Simulation summary

With PBEsol, we obtain for TiV2C [#63] a minimum optical phonon frequency ω_min at the Γ point (imaginary modes negative) of 186.3 1/cm, an electron-phonon coupling constant λ of 0.458 and a conduction-electron mean free path at room temperature of 3.616 nm.

Calculations on YCuZnAl [R3m] with PBEsol yield a minimum optical phonon frequency ω_min at the Γ point (imaginary modes negative) of 124.4 1/cm, a phonon-limited in-plane resistivity ρab at room temperature of 22.30 μΩ-cm, a ρc (phonon-limited, 300 K) of 43.34 μΩ-cm, an electron-phonon coupling constant λ of 0.524 and a conduction-electron mean free path at room temperature of 5.477 nm.

Calculations on Pt5CdP [P4/mmm] with PET-OMat-S (machine-learned potential) yield a minimum optical phonon frequency ω_min at the Γ point (imaginary modes negative) of 48.13 1/cm.

Calculations on GeSiO4 [#65] (external pressure of 16 GPa) with PBEsol yield a minimum optical phonon frequency ω_min at the Γ point (imaginary modes negative) of 155.9 1/cm, a mean κ_lat (T = 300 K) of 72.04 W/mK and a lattice thermal conductivity (κxx + κyy + κzz)/3 at room temperature with one isotope per element of 76.87 W/mK.